Computed values

compound & system & functional & remark & infrared intensity (per cell, field normal to the surface) [km/mol] \\
\hline
clean 2×1-reconstructed Si(001) surface & band of the Si-H stretch of SiH bonded to Ge and two Si (one mode per cell) at the reacting site after the step SiH2Cl2(g) → SiHCl2* + H* (at the two atoms of one dimer (bare Si and bare Ge)), 2.4 nm² supercell & r2SCAN+rVV10 & not checked against measurements; this method's intensities are noisy on Si and Ge, and weak ones by twofold or more; the product may have lower forms & 10 \\